O₂ on a clean Cu monolayer on Cr(110) under -4% strain
functional: BEEF-vdW (Quantum ESPRESSO)
O2 dissociation barrier: 0.00 eV
O2 dissociative adsorption energy: -3.02 eV
work function before O2 arrives: 5.11 eV

O₂ on bare (111)-oriented iridium
functional: BEEF-vdW (VASP)
O2 dissociation barrier: 0.00 eV
O2 dissociative adsorption energy: -3.07 eV
work function before O2 arrives: 5.66 eV